DFT results

formula	space group	case	lab value	method	remark	computed maximum gap around the Fermi energy [eV]	computed energy gap between occupied and unoccupied states [eV]
MnTiO3	R3c	Fe substituting for Mn, 1 in 8	-	TPSS	-	0.482	0.482
Li5CuO2S	P4/mmm	Cl at the S position, 1 in 4	-	PBE	doubtful: the moment doesn't fit the electron count, so bands are partly filled on this k-mesh	1.823	0.000
SrTiO3	R3m	-	SrTiO3 (perovskite): band gap = 3.2 eV (indirect, approximate)	PBEsol	-	1.973	1.973
ScInAl2O6	R3	-	-	PBEsol	-	3.304	3.304